DFT results

A W atom (bonded to 5 Cl, and to 3 Ru of the surface) of intact adsorbed WCl5 on bare (0001)-oriented ruthenium surface (adsorbed at an areal density of 0.99/nm²) was studied in PBEsol ΔSCF on r2SCAN+rVV10 geometries (remark: not checked against measurements; at best metastable, as a reacted form is lower; about the mean of a spin-split line; less sure for a transition metal in a compound), where its work-function-corrected W 4f7/2 binding energy shift vs. W with 6 bonded F neighbours in WF6 vapour (Φ of the adsorbate-free surface added) equals -8.01 eV.